DFT results

formula	space group	case	method	remark	result
YSc2N3	Immm	at 6 GPa	PBE	-	lowest optical phonon at the zone centre (negative if imaginary) 170.6 cm⁻¹
Zn2HgSTe2	P3m1	-	Stillinger-Weber (force field)	-	lowest optical phonon at the zone centre (negative if imaginary) 43.14 cm⁻¹
ordered AlP0.8As0.2	R3m	-	PET-MAD-S 1.6 (machine-learned potential)	-	lowest optical phonon at the zone centre (negative if imaginary) 64.05 cm⁻¹
ZrWO5	I4mm	-	PBEsol	-	lowest optical phonon at the zone centre (negative if imaginary) -164.7 cm⁻¹; mean electronic relative permittivity 4.151; long-wavelength refractive index (mean over directions) 2.037
SbMnO3	P6_3/mmc	-	SevenNet-l3i5 (machine-learned potential)	-	lowest optical phonon at the zone centre (negative if imaginary) -122.2 cm⁻¹
MgGeN2	R3m	-0.8% biaxial strain in the (0001) plane	r2SCAN	-	lowest optical phonon at the zone centre (negative if imaginary) 158.5 cm⁻¹
GeS	-	sheet, +1.5% biaxial strain in its plane	PBE	doubtful: it relaxed to a cell whose proportions differ from the given one's by over 8%	lowest optical phonon at the zone centre (negative if imaginary) 89.47 cm⁻¹
ZnCdSn2O6	Cm	-	SevenNet-l3i5 (machine-learned potential)	-	lowest optical phonon at the zone centre (negative if imaginary) 65.41 cm⁻¹
hexagonal ZnS	-	-	Stillinger-Weber (force field)	-	lowest optical phonon at the zone centre (negative if imaginary) 84.85 cm⁻¹
Sb2SeTe2	-	2D sheet	WC	-	lowest optical phonon at the zone centre (negative if imaginary) 49.64 cm⁻¹
Cu2ZnTiS4	Pmn21	-	MACE-MPA-0 (machine-learned potential)	-	lowest optical phonon at the zone centre (negative if imaginary) 56.16 cm⁻¹
Ga2MoO6	P4_2/mnm	-	r2SCAN	-	lowest optical phonon at the zone centre (negative if imaginary) 25.19 cm⁻¹